Simulation summary

ordered Mg$_{0.25}$Cd$_{0.75}$S$_{0.5}$Se$_{0.5}$ [P3m1], fixed MgZn$_{3}$S$_{2}$Se$_{2}$ cell by LDA => theoretical E$_{g}$ (direct) 1.250 eV
PdNiGe$_{2}$ [Pmn2$_{1}$], ε_[001] = +3%, uniaxial by MACE-MPA-0 (machine-learned potential) => volume per atom 15.3 Å³/atom
WSTe, sheet by r²SCAN (remark: doubtful) => ionization energy 4.46 eV
NaTlSb$_{2}$Se$_{4}$ [C2/m] by PBEsol => volume per atom 26.5 Å³/atom
ordered W$_{0.75}$Mo$_{0.25}$O$_{3}$ [Pmmm] by CHGNet 0.3.0 (machine-learned potential) (remark: without LO-TO splitting) => highest-frequency Γ mode without LO–TO splitting 969 1/cm
ordered Hf$_{0.5}$Ti$_{0.5}$Se$_{2}$, ultrathin sheet by PBE (remark: doubtful) => electron work function 5.27 eV
trirutile ZnTa$_{2}$O$_{6}$ by HSE06@PBE => theoretical band gap 4.76 eV; vs experimental value: ZnTa2O6 (Pbcn): band gap = 4.36 eV
HfVS$_{4}$ [P$\bar{6}$m2], magnetic ordering: ferromagnetic by r²SCAN => net magnetic moment μ 0.17 μB per atom